Calculated properties

| Formula | Symmetry | Case | Theory | Remark | Result | expt. |
|---|---|---|---|---|---|---|
| SnNiSrN | No. 129 | - | OFR2 | doubtful: it includes the strain energy of another functional's geometry | formation energy per atom -0.49 eV per atom | - |
| InCuZr | No. 216 | in the unit cell of ZrAuIn | LDA | - | frequency of the lowest Γ-point optical mode (negative values denote imaginary frequencies) 139.6 1/cm | - |
| zincblende magnesium telluride | - | - | PBEsol | without LO-TO splitting | highest phonon wavenumber at q = 0 (without LO–TO splitting) 238 1/cm | MgTe (phase not stated): zone-centre TO phonon = 235 cm⁻¹ (300 K, Raman spectroscopy) |
| CuCd2Ti6 | No. 69 | +1.5% strain applied along the [010] axis | PBEsol | - | frequency of the lowest Γ-point optical mode (negative values denote imaginary frequencies) 88.47 1/cm | - |